PET-OMat-S (machine-learned potential) run on LiSbS₃ (space group R3c) finished: heat of formation = -0.35 eV per atom
SevenNet-0 (machine-learned potential) run on BaSrNbTiO₆ (space group P4mm), 1:1 superlattice finished: heat of formation = -2.98 eV per atom
PET-MAD-S 1.6 (machine-learned potential) run on Mg3Zn3SSe5 (space group Cm), 2 + 2 superlattice finished: heat of formation = -1.18 eV per atom
LDA run on IrO₂, ultrathin sheet finished: heat of formation = -0.85 eV per atom
PBE+D3(BJ) run on SbAsSSeI2 (space group Pm), 1 + 1 superlattice finished: heat of formation = -0.41 eV per atom
LDA run on PdNiSiGe (space group Pm), 1:1 superlattice finished: heat of formation = -0.43 eV per atom
LDA run on SbGaSe₂S, ultrathin sheet finished: heat of formation = -0.31 eV per atom
MACE-MPA-0 (machine-learned potential) run on ordered Zr₀.₅Ti₀.₅Br, ultrathin sheet (remark: doubtful: it includes the strain energy of another functional's geometry) finished: heat of formation = -0.92 eV per atom